## TiHf₃N₄ (space group Pm3̄m, No. 221), zirconium substitutional on titanium, site fraction 1/4
AM05 results
remark: doubtful: it includes the strain energy of another functional's geometry
energy of substitution: -0.2 eV

## AlBaSi (space group P6̄m2, No. 187), calcium substitutional on barium, site fraction 1/8
optB88-vdW results
remark: doubtful: it includes the strain energy of another functional's geometry
energy of substitution: 0.4 eV

## ZnAl (space group R-3m), In substituting for Al, 1 in 16
WC results
remark: doubtful: it includes the strain energy of another functional's geometry
energy of substitution: 0.7 eV

## NbTaC₂ (space group P6̄m2, No. 187), hafnium substitutional on niobium, site fraction 1/8
PET-MAD-S 1.6 (machine-learned potential) results
energy of substitution: -0.6 eV

## Al₅Mo (space group C2/c, No. 15), germanium substitutional on aluminum (next to 10 Al and 2 Mo), site fraction 1/30
GGA-PBE results
energy of substitution: 0.7 eV

## Ge₄SSe₂Te (space group Pm, No. 6), iodine substitutional on selenium (site 1 of 2), site fraction 1/8
rVV10 results
energy of substitution: 0.5 eV

## SnMgSSe (space group R3m, No. 160), silver substitutional on magnesium, site fraction 1/7
LDA results
energy of substitution: 2.4 eV

## famatinite-type Cu₃AsSe₄, silicon substitutional on arsenic, site fraction 1/4
GGA-PBE results
energy of substitution: -1.1 eV